Simulation summary

crystal  space group  method  calculated energy band gap [eV]
tetragonal RbP₃  I4/mcm, tetragonal  HSE06 hybrid DFT  1.93